Within PET-OMat-S (machine-learned potential), MgZn3Te4 (space group P-43m) is found to have an energy of mixing from MgTe and ZnTe in the F-43m structure of 11.10 meV/atom.

Within PBEsol, MgZnTe2 (space group P-4m2) (remark: doubtful: it includes the strain energy of another functional's geometry) is found to have an energy of mixing from MgTe and ZnTe in the F-43m structure of 19.79 meV/atom.